DFT results

When the MoTi2Sb(1 1 0) surface (P4/mmm) (9.6 Å film) is calculated with r²SCAN+SOC, the near-Fermi-level density of states (DOS, window half-width ≈ 0.2 eV) is 0.830 states/eV per atom. We ran r²SCAN-L on a (0 1 0)-oriented surface of paolovite (SnPd2) (8.7 Å film) and found that its near-Fermi-level density of states (DOS, window half-width ≈ 0.2 eV) is 0.519 states/eV per atom. We ran HSE on In2Ti (Cmmm) and found that its near-Fermi-level density of states (DOS, window half-width ≈ 0.2 eV) is 0.365 states/eV per atom. We ran vdW-DF-cx on the SnNiCuAg(0 1 0) surface (Ama2) (8.9 Å film) (remark: doubtful) and found that its near-Fermi-level density of states (DOS, window half-width ≈ 0.2 eV) is 0.519 states/eV per atom. When Ru2YGe2 (I4/mmm) is calculated with WC, the near-Fermi-level density of states (DOS, window half-width ≈ 0.2 eV) is 0.541 states/eV per atom. When RhLaBa2O6 (Fm-3m) is calculated with r²SCAN, the near-Fermi-level density of states (DOS, window half-width ≈ 0.2 eV) is 0.385 states/eV per atom, the degree of spin polarisation around E_F is -100 % and the highest spin magnetic moment among all atomic sites is 1.060 μB. We ran HSE on a (100)-oriented film of Ga2Mo2Hf (about 10 Å thick (on the ordered crystal's own axes), with Sn for the outermost Ga) and found that its near-Fermi-level density of states (DOS, window half-width ≈ 0.2 eV) is 0.469 states/eV per atom. When the Sn4AuNi(1 0 1) surface (P4/mmm) (7.4 Å film) is calculated with GGA-PBEsol, the near-Fermi-level density of states (DOS, window half-width ≈ 0.2 eV) is 0.416 states/eV per atom. When the GaNb2C MAX phase(11-20) surface (P63/mmc) (7.8 Å film) is calculated with r²SCAN, the near-Fermi-level density of states (DOS, window half-width ≈ 0.2 eV) is 0.582 states/eV per atom. When a 2D sheet of TaHf2S5Te (Cm) (2 layers) is calculated with HSE06+D3(BJ), the near-Fermi-level density of states (DOS, window half-width ≈ 0.2 eV) is 0.271 states/eV per atom. We ran HSE on the Sn2Au3Ge2(0 0 1) surface (C2/m) (12.5 Å film) and found that its near-Fermi-level density of states (DOS, window half-width ≈ 0.2 eV) is 0.376 states/eV per atom. When the Sc6SbSe5(0 1 0) surface (C2/m) (11.6 Å film) is calculated with HSE, the near-Fermi-level density of states (DOS, window half-width ≈ 0.2 eV) is 0.380 states/eV per atom. When Al4Pt2Co (R-3m) is calculated with r²SCAN, the near-Fermi-level density of states (DOS, window half-width ≈ 0.2 eV) is 0.150 states/eV per atom. We ran HSE on the V2Nb2CN3(11-20) surface (P3m1) (4.3 Å film) (remark: doubtful: the cells may be in different spin or electronic states, so their differences needn't come from the stated change) and found that its near-Fermi-level density of states (DOS, window half-width ≈ 0.2 eV) is 0.434 states/eV per atom. When the V2TiHfN4(11-20) surface (R3m) (7.5 Å film) is calculated with GGA-PBEsol, the near-Fermi-level density of states (DOS, window half-width ≈ 0.2 eV) is 0.529 states/eV per atom. We ran TM on the InZn2Sc3(1 0 1) surface (P4/mmm) (9.5 Å film) and found that its near-Fermi-level density of states (DOS, window half-width ≈ 0.2 eV) is 0.984 states/eV per atom. We ran GGA-PBEsol on the (100) surface of PdNiAu6 (I4/mmm) (4.0 Å film) and found that its near-Fermi-level density of states (DOS, window half-width ≈ 0.2 eV) is 0.922 states/eV per atom and its highest spin magnetic moment among all atomic sites is 0.725 μB. When the HgCu2SiSe2Te2(1 1 0) surface (Fmm2) (14.8 Å film) is calculated with r²SCAN, the near-Fermi-level density of states (DOS, window half-width ≈ 0.2 eV) is 0.555 states/eV per atom. We ran LDA on the GaCu4Y5(1 1 0) surface (P4/mmm) (7.3 Å film) and found that its near-Fermi-level density of states (DOS, window half-width ≈ 0.2 eV) is 0.895 states/eV per atom. We ran r²SCAN on the Ga2Co5Mn(1 0 0) surface (I4/mmm) (6.0 Å film) and found that its near-Fermi-level density of states (DOS, window half-width ≈ 0.2 eV) is 0.679 states/eV per atom, its degree of spin polarisation around E_F is -36.79 % and its highest spin magnetic moment among all atomic sites is 3.721 μB. When the Ga3In2NiY3(10-10) surface (P-62m) (6.1 Å film) is calculated with r²SCAN, the near-Fermi-level density of states (DOS, window half-width ≈ 0.2 eV) is 0.783 states/eV per atom. When the ZnV4C2S(11-20) surface (P-6m2) (7.5 Å film) is calculated with LDA, the near-Fermi-level density of states (DOS, window half-width ≈ 0.2 eV) is 0.884 states/eV per atom. We ran LDA on a 2D sheet of V2Hf3S10 (C2/m) (1 layer) and found that its near-Fermi-level density of states (DOS, window half-width ≈ 0.2 eV) is 0.394 states/eV per atom, its degree of spin polarisation around E_F is 81.16 % and its highest spin magnetic moment among all atomic sites is 0.944 μB. We ran MS1 on the Ru5ZrSc4(1 0 1) surface (P4/mmm) (12.5 Å film) and found that its near-Fermi-level density of states (DOS, window half-width ≈ 0.2 eV) is 0.745 states/eV per atom. When the PdNb3(0 1 0) surface (Cmmm) (6.6 Å film) is calculated with r²SCAN+SOC, the near-Fermi-level density of states (DOS, window half-width ≈ 0.2 eV) is 0.953 states/eV per atom. We ran optB88-vdW on the In4Rh5Mn(1 1 0) surface (P4/mmm) (4.5 Å film) and found that its near-Fermi-level density of states (DOS, window half-width ≈ 0.2 eV) is 0.780 states/eV per atom, its degree of spin polarisation around E_F is 8.60 % and its highest spin magnetic moment among all atomic sites is 3.810 μB. We ran HISS on PtNi2Cu3 (P-6m2) and found that its near-Fermi-level density of states (DOS, window half-width ≈ 0.2 eV) is 0.400 states/eV per atom. We ran BEEF-vdW on the (11-20) surface of MgPt2Zn2Ga2 (R-3m) (6.5 Å film) and found that its near-Fermi-level density of states (DOS, window half-width ≈ 0.2 eV) is 0.416 states/eV per atom. We ran WC on the InFeSc2(1 1 0) surface (P4/mmm) (9.0 Å film) (remark: doubtful) and found that its near-Fermi-level density of states (DOS, window half-width ≈ 0.2 eV) is 1.066 states/eV per atom. When the (11-20) surface of TiNb3CN3 (R3m) (7.7 Å film) is calculated with MS0, the near-Fermi-level density of states (DOS, window half-width ≈ 0.2 eV) is 0.346 states/eV per atom. When the (100) surface of LaRhPdP2 (P4/nmm) (6.3 Å film) is calculated with r²SCAN+SOC, the near-Fermi-level density of states (DOS, window half-width ≈ 0.2 eV) is 0.568 states/eV per atom. When the (11-20) surface of HfZr2MoC4 (R3m) (8.1 Å film) is calculated with GGA-PBEsol, the near-Fermi-level density of states (DOS, window half-width ≈ 0.2 eV) is 0.333 states/eV per atom.